First-principles data

- WS2 [Pmn21]: r2SCAN+rVV10 (remark: doubtful: it includes the strain energy of another functional's geometry) energy of formation -0.79 eV/atom; vs measured: WS2 (P63/mmc): formation enthalpy = -62 kcal/mol (298 K)
- gamma-CuTi-type ZrAg: GGA-PBEsol density of states within about 0.2 eV of the Fermi level 0.562 states/eV per atom, mean Fermi velocity 4.781 10⁵ m/s
- Cd5S3Se2 [R3m, No. 160]: MACE-MPA-0 (machine-learned potential) energy of formation -0.63 eV/atom
- Ti3Nb3Al2C4 [P3m1]: SevenNet-l3i5 (machine-learned potential) lowest optical phonon at the zone centre (negative if imaginary) 49.02 cm⁻¹
- Mo3Se5S, nanosheet, under an in-plane biaxial strain of -0.75%: PW91 (remark: doubtful) electron affinity 3.98 eV
- ScInN2 [R-3m, No. 166]: GGA-PBE mean electron mass 0.42 m_e
- Li2PbSiO4 [Pmmm, No. 47]: SevenNet-0 (machine-learned potential) (remark: doubtful: it includes the strain energy of another functional's geometry) energy of formation -1.71 eV/atom
- BaCO3 [R32, No. 155]: GGA-PBEsol (remark: doubtful) calculated band gap 4.19 eV
- B2 NiMn: GGA-PBEsol density 7.945 g/cm³, mean distance to the nearest neighbour 2.489 Å, lattice constant a 2.874 Å, mean distance from the Mn site to its 8 nearest neighbours 2.489 Å; vs measured: a = 2.97 Å (β, cubic, powder, precipitate isolated from aged Fe-Ni-Mn martensite, X-ray diffraction)
- InGaAlN3 [P3m1, No. 156]: PET-OMat-S (machine-learned potential) volume 12.8 Å³/atom
- Zr10Al3Sb3 [P-62m, No. 189], +1.2% isotropic strain within the (0001) plane: GGA-PBE strain normal to the (0001) plane -0.537 %
- Sr2HfTiO6 [P4/mmm, No. 123], P4/mmm atomic arrangement with 33% mixed pairs: PET-OMat-S (machine-learned potential) volume 13.3 Å³/atom